Computed values

1. Hf₂TaMoSi₂ in Pmc2₁, (010) slab, 16.5 Å thick film: r²SCAN ⟨dNN⟩ 2.600 Å, separation of the film's two opposite outermost atomic planes 14.85 Å, minimum nearest-neighbour distance 2.517 Å
2. HfZr2Fe2Co7 in C2: r²SCAN average distance between Co and its 6 nearest neighbours 2.429 Å, average distance between Fe and its 6 nearest neighbours 2.402 Å
3. TaW₃Mo₃N₇ in Cm, neutral Vac_W defect (site 1 of 3), pure-element reservoirs, 42-atom supercell: PET-OMat-S (machine-learned potential) ΔEf -1.43 eV
4. U₂N₂Te in I4/mmm, (101) slab, 7.3 Å thick film: GGA-PBEsol magnetic moment per atom 0.80 μB/atom